Simulation summary

HSE06 ΔSCF on r²SCAN+rVV10 geometries run on 2×1-reconstructed Si(100) slab with both atoms of every dimer singly H-terminated, surface Si atom (bonded to 3 Si, and to S of the adsorbate; 2.8 Å below the adsorbate-free surface's top heavy atom; one of 2 alike) beside reacted SF4 (split into F2S (on Si) and 2 × F (on Si)), coverage 0.85 per nm² (remark: its lab check passed, but had no case like this; other products may be lower) finished: Si 2p3/2 binding energy (referenced to the vacuum level of the adsorbate-free surface, calibrated to one measured line) = 104.64 eV, Si 2p3/2 CLS relative to the substrate component = 0.73 eV
B3LYP-D4/C-PCM with no outer waters run on aqueous species ReO3Cl(OH)(H2O)⁻, distorted octahedral, singlet finished: max. harmonic vib. freq. = 3817 cm-1
a mean-field microkinetic model on RPBE//rev-vdW-DF2 (worse than guessing on published processes) run on two-step Ir-on-Ir(211) thermal ALD (first Ir(MeCp)(1,3-cyclohexadiene), then H2O), doses: 10 Pa for 2 s then 100 Pa for 10 s, with 5 s purges, chd: 1,3-cyclohexadiene (remark: this model missed its lab check; every site acts as a step edge in the model; the precursor already loosens a ligand as it lands; the model has no sink for the precursor's carbon, so any that stays limits growth) finished: T_low of the atomic layer deposition window, scanned from 50 to 400 °C = 300 °C
LC-ωPBE-D3(BJ)/SMD//B3LYP-D4 run on Ge-Ge bond cleavage in GeH2F-GeH3 (a cluster model of germanium) by OH⁻ in aqueous solution, 3 further explicit waters, etchant at 1 mol/L, associative path (remark: this method missed its lab check; no saddle was found, so a constrained structure stands in for it; in ωB97M-V/SMD it lies below a neighboring minimum, so is no barrier from that side) finished: Gibbs energy of activation Δ‡G for TS1 measured from the isolated reactants (formation of the Ge-O bond, 25 °C) = 30.8 kJ/mol
DD-PBE0 run on H interstitial in amorphous Ga-Zn-O (Ga:Zn = 1:1), 162-atom sample no. 2 (remark: a learned potential made the glass; not checked against measurements; corrected for the glass's own relaxation) finished: (+1/-1) CTL below the CBM (minimum-energy site for each charge, hydridic H only at -1) = 0.44 eV, E_c − E(+1/-1), lowest-energy site for each charge state = 0.46 eV
LAK run on SrHg2Sn2 (space group C2/m), r2SCAN structure, axes b < c < a finished: ⟨v_F⟩ = 7.21 ×10⁵ m/s
ωB97M-V//ωB97X-D3(BJ) run on gas-phase dissociation MgH(NHMe) → MgH + NHMe (remark: not checked against measurements) finished: energy required to break the bond at T = 0 K = 3.25 eV
harmonic transition-state theory on optB88-vdW//rev-vdW-DF2 run on the reaction (EtCp)* → cyclo[C(CH2CH2)CHCHCHCH]* + H* on Ru(10-11) (remark: the same calculation in rev-vdW-DF2 missed its lab check on barriers) finished: log10 k_fwd (s⁻¹) at 200 °C = 8.1, log10 k_fwd (s⁻¹) at 300 °C = 8.9, log10 k_fwd (s⁻¹) at 400 °C = 9.5, log10 of the reverse reaction rate per site in s⁻¹ at unit coverages and 300 °C = 6.4
B2GP-PLYP-D3(BJ)//ωB97X-D3(BJ) run on EI fragmentation Co(CO)2(NO)(NH3) + e⁻ → [NH3]⁺ + Co(CO)2(NO) + 2e⁻ (gas phase) (remark: not checked against measurements) finished: thermodynamic threshold energy at 0 K = 11.09 eV
ωB97M(2)//PBE0-D3(BJ) run on the gas-phase reaction Al(CH3CH(CH2)CH3)2(CH2CHCH2) → AlH(CH3CH(CH2)CH3)(CH2CHCH2) + CH3C(CH2)CH3 (remark: the same calculation in ωB97M-V missed its lab check on main-group barriers; a bond opens before this saddle, over an unknown barrier) finished: enthalpy of activation at 298 K for a single step = 113.1 kJ/mol
PBEsol on r²SCAN geometries run on gallium arsenide (space group F-43m), glide on (111) with slip vector 1/2[1-10], in the shuffle set, with 2×10²⁰ free holes per cm³ (remark: not checked against measurements) finished: unstable stacking-fault energy, relaxed only along the normal = 1147 mJ/m²
DD-PBE0 run on one extra H2O molecule (intact or dissociated into two OH groups) in low-density a-InGaZnO4 (5.24 g/cm³), at a site beside a void where it rests at charge 0 as two hydroxyls, with O bonded to Ga at 1.97 Å, Zn at 2.06 Å, In at 2.42 Å, and O bonded to Ga at 1.96 Å, Ga at 1.98 Å, Fermi level at the conduction band minimum, against water vapour (remark: a learned potential made the glass; not checked against measurements, and a related check on crystals missed; without dispersion; one site in one model) finished: E_form, charge state 0 = -1.20 eV
rev-vdW-DF2 run on cleavage of fluorine from surface-bound SiClF3, with SiClF2 and F both staying adsorbed, on NiSi2(111) terminated by silicon (remark: not checked against measurements) finished: reaction energy with each species adsorbed separately = -0.64 eV
vdW-DF2 run on WCl5 adsorbed on bare TiN(100), coverage 0.86 per nm², intact (remark: the same calculation in r2SCAN+rVV10 missed its lab check) finished: E_ad (negative values indicate attraction to the surface) = -4.46 eV
B2GP-PLYP-D3(BJ)//ωB97X-D3(BJ) run on formation of the CO⁺/IrF⁻ ion pair in electron collisions with free IrF(CO) molecules (remark: not checked against measurements) finished: thermodynamic threshold energy at 0 K = 15.23 eV
HSE06-D3(BJ)//r²SCAN+rVV10 with a CCSD(T) cluster correction run on Ge(111), with one H on each top Ge atom, etch step (*Ge)3GeH + HF(g) + NH3(g) → (*Ge)3GeF + H2(g) + NH3(g) (HF replacing H, with NH3 as the proton's relay), 1.25 nm² cell (remark: not checked against measurements) finished: energy change on co-adsorbing the two unreacted molecules (negative means bound) = -0.71 eV, ΣE(isolated products) − ΣE(isolated reactants) = -0.24 eV, reaction energy ΔE_r (free reactants to adsorbed products, desorption excluded) = -0.51 eV, combined desorption energy of the two volatile products = 0.27 eV
HISS run on α-gallium nitride, platinum-on-gallium substitution, net spin 2 μB at charge +1 and 3 μB at charge 0 (remark: this method missed its lab check) finished: donor level (+1/0) above E_v = 1.18 eV, donor level (+1/0) below E_c = 2.88 eV
r²SCAN+rVV10 run on Mo_3 cluster on monolayer WSe2, lowest flat-lying form (remark: the flat form isn't level) finished: r_min(Mo-Mo) within the cluster = 2.08 Å, nearest-neighbour distance to surface Se = 2.47 Å, Bader charge transfer from the cluster to the support (positive when the cluster loses electrons) = 0.86 e, total Hirshfeld spin moment of the cluster = 1.3 μ_B, cluster–support adhesion energy, E_adh (gas-phase cluster fixed in the adsorbed geometry as reference, positive for binding) = 2.36 eV
PBEsol on r²SCAN+rVV10 geometries run on free-standing HfO2 slab (parent phase: polar orthorhombic Pca21, orientation: (101), cation layers: 8), polar axis c, with 3 × (O replaced by NH) on each face per 36 Å² cell (remark: not checked against measurements; includes the effect of the field from its faces' net charge; it may have no barrier to the lower form; only metastable) finished: area-normalized excess energy ΔE/2A (average of both faces, relative to the crystal and free NH3 and H2O at 0 K) = 3.066 J m-2, E_form referenced to monoclinic P21/c bulk and free molecular NH3 and H2O at 0 K = 930.7 meV per cation, ΔE per O → NH substitution vs. the bare slab (NH3 in, H2O out, negative if favorable) = 0.830 eV
ωB97M-V/C-PCM//B3LYP-D4 run on aqueous reaction of [In(OH)3-NH2]⁻, a cluster representing InN in basic solution, with OH⁻ to cleave the In-N bond, 3 further explicit waters, etchant at 1 mol/L, hydrolysis (remark: this method missed its lab check; continuum solvation is poor at so high a charge; the metal has fewer neighbors than in many solids, so may react far more easily than its film; the metal may hold too few waters; ωB97M-V's barriers on metals are below measured ones) finished: Gibbs energy of activation at 25 °C taken as the largest increase from the reactants or any preceding minimum = 17.0 kJ/mol, log10(k_Eyring/s⁻¹) per bond at 25 °C with 1 mol/L etchant = 9.8
r2SCAN run on amorphous In-Ga-Zn oxide (In:Ga:Zn = 4:2:3), O atom (neighbours Ga at 1.92 Å (which has 4 O), Zn at 1.96 Å (3 O), Zn at 2.00 Å (4 O), Zn at 2.13 Å (4 O); 2.62 Å from the defect) at an O vacancy holding one H (charge +1; as H on metal; the missing O was bonded to 2 In and 2 Zn; nearest metals In at 2.0 Å, Zn at 2.2 Å, In at 2.3 Å, Zn at 2.6 Å and In at 3.4 Å) (remark: such values missed their lab check; a learned potential made the glass) finished: electric quadrupole coupling constant C_Q of the O-17 nucleus = 1.76 MHz, quadrupolar asymmetry parameter η_Q = 0.61
r2SCAN run on YPdZn (space group P-62m) finished: lattice parameter a = 7.263 Å, unit cell dimension c = 3.843 Å
LC-ωPBE-D3(BJ)/SMD//B3LYP-D4 run on wet-etch step in which HF and H3O⁺ in water jointly break the Ge-Si bond of the SiGe cluster model Ge(SiH3)(OH)2-SiH3, 3 further explicit waters, etchant at 1 mol/L, its parts already together, associative path (remark: this method missed its lab check) finished: ΔG_RC relative to isolated reactants (T = 25 °C) = 8.2 kJ/mol, ΔG at 25 °C from the separated reactants to the first transition state (Ge–F bond formation with hydrogen transfer) = 17.0 kJ/mol, relative Gibbs energy of intermediate 1 (adduct, 25 °C, separated reactants = 0) = 6.1 kJ/mol, relative Gibbs energy ΔG of INT2 (bond cleaved, incoming group bound to the central atom, 25 °C, separated reactants as zero) = 175.1 kJ/mol, G_rel of the product complex (25 °C, reference: infinitely separated reactants) = -20.0 kJ/mol
r²SCAN with spin–orbit coupling run on A15 triniobium aluminide (remark: not checked against measurements; the lattice has imaginary phonons at 295 K in one or more functionals) finished: G/A (ballistic) across (001) = 0.884 ×10¹⁵ S/m², G/A (ballistic) across (110) = 0.938 ×10¹⁵ S/m², G/A (ballistic) across (111) = 0.950 ×10¹⁵ S/m², average Sharvin conductance per unit area over all plane orientations = 0.930 ×10¹⁵ S/m²